Formula  Space group  Theory  Mean atomic volume [Å3/atom]
Ca4DyO5  R-3m  r2SCAN meta-GGA  13.7